Hf3MnPd12 in P4/mmm, +4.5% shear strain between [001] and [110]
functional: MACE-MPA-0 (machine-learned potential)
energy relative to the unstrained cell: 10.48 meV/atom
shear stress: 4.652 GPa

Si5Ge6C in P3m1, -0.75% uniaxial strain along [0001]
functional: PBEsol
energy relative to the unstrained cell: 0.639 meV/atom
uniaxial stress, positive in tension: -1.312 GPa

ZrSeS in P-4m2, +0.5% uniaxial strain along [100]
functional: PET-MAD-S 1.6 (machine-learned potential)
energy relative to the unstrained cell: 0.132 meV/atom
uniaxial stress, positive in tension: 0.345 GPa

Sn3Ge2Si7 in P3m1, +1% biaxial strain in the (11-20) plane
functional: PBEsol
energy relative to the unstrained cell: 2.157 meV/atom
mean in-plane stress, positive in tension: 1.417 GPa

Ga5Al2As5Sb2 in R3m, +4.5% uniaxial strain along [0001], other dimensions held
functional: PBEsol
energy relative to the unstrained cell: 18.22 meV/atom
uniaxial stress, positive in tension: 5.228 GPa

Sr4Ni3PdIn4 in Pm, -1% biaxial strain in the (010) plane
functional: r2SCAN
remark: doubtful
energy relative to the unstrained cell: 1.312 meV/atom

Mg2CdGeS4 in Cm, +1% biaxial strain in the (001) plane
functional: vdW-DF-C09
remark: doubtful
energy relative to the unstrained cell: 1.911 meV/atom
mean in-plane stress, positive in tension: 1.618 GPa

Sr3Sb2O8 in R-3m, +2% biaxial strain in the (0001) plane, other dimensions held
functional: PBEsol
energy relative to the unstrained cell: 5.153 meV/atom
mean in-plane stress, positive in tension: 2.813 GPa

Ti2Sn3S5Se5 in Cm, +1.5% biaxial strain in the (001) plane
functional: PET-OMat-S+D3(BJ) (machine-learned potential)
energy relative to the unstrained cell: 3.557 meV/atom
mean in-plane stress, positive in tension: 1.690 GPa

FeCo6Ga3 in P21/m, +3% uniaxial strain along [100], other dimensions held
functional: MACE-MPA-0 (machine-learned potential)
energy relative to the unstrained cell: 9.511 meV/atom
uniaxial stress, positive in tension: 8.236 GPa

zirconium silicon telluride, freestanding sheet, +2% uniaxial strain along a shortest lattice vector
functional: CHGNet 0.3.0 (machine-learned potential)
energy relative to the unstrained cell: 3.811 meV/atom
uniaxial stress, positive in tension: 2.207 N/m

Cs2LiRhF6 in P-3m1, +2% uniaxial strain along [11-20], other dimensions held
functional: PBEsol
energy relative to the unstrained cell: 0.871 meV/atom
uniaxial stress, positive in tension: 0.818 GPa

KAgO2 in Pmmm, -3% biaxial strain in the (001) plane, other dimensions held
functional: PBEsol
energy relative to the unstrained cell: 14.65 meV/atom
mean in-plane stress, positive in tension: -5.036 GPa

TiCo8 in I4/mmm, -2.4% uniaxial strain along [001], other dimensions held
functional: PET-OMat-S (machine-learned potential)
energy relative to the unstrained cell: 4.990 meV/atom
uniaxial stress, positive in tension: -5.948 GPa

ε-cobalt in P4_132, -4.5% biaxial strain in the (110) plane
functional: EAM (force field)
energy relative to the unstrained cell: 39.26 meV/atom
mean in-plane stress, positive in tension: -12.53 GPa

Sb3S3O2 in I4/mmm, -4.5% biaxial strain in the (001) plane
functional: rev-vdW-DF2
remark: doubtful: two programs disagree under rev-vdW-DF2
energy relative to the unstrained cell: 54.31 meV/atom